First-principles data

Crystal	Symmetry	System	Functional	Remark	Result	observed
MnCoPI	P3m1	-	PBE	-	density of states within about 0.2 eV of the Fermi level 0.661 states/eV per atom; mean Fermi velocity 2.842 10⁵ m/s; spin polarisation near the Fermi level 11.88 %; largest spin moment on one atom 3.717 μB	-
rhombohedral BaTiO3	R3m	-	HSE03	-	calculated smallest direct gap 4.279 eV	BaTiO3 (P4mm): smallest direct gap 3.05 eV (298 K, optical absorption)
Al2B3N3P2	Cm	-	r2SCAN	-	formation energy -0.68 eV/atom	-
BaPbSn2O6	P4/mmm	-	MS2	-	calculated smallest direct gap 2.419 eV	-
Mg3ScAg4	Im-3m	-	optB88-vdW	doubtful: it includes the strain energy of another functional's geometry	formation energy -0.23 eV/atom	-
ZrTa3Si2	Pmc2_1	-1.5% biaxial strain in the (001) plane	PBE	-	longest distance from Zr to its first shell of neighbours 3.385 Å; strain normal to the (001) plane 1.238 %	-
PtHg	P4/mmm	-	PBEsol	-	elastic constant C33 218.1 GPa; elastic constant C44 47.49 GPa; Poisson's ratio (Hill average) 0.395; longitudinal speed of sound in a polycrystal 3.495 km/s; transverse speed of sound in a polycrystal 1.457 km/s; elastic Debye temperature 189.8 K	PtHg (tetragonal, P4/mmm): Debye temperature 206 K (199Hg Mössbauer recoil-free fraction)
Cd2ZnSeTe2	Imm2	+1% biaxial strain in the (100) plane	LDA	-	calculated smallest direct gap 0.414 eV	-